{"compound": "Br5Pd2Rb", "space_group": "No. 15", "method": "r2SCAN+rVV10", "formation enthalpy [eV per atom]": -0.75}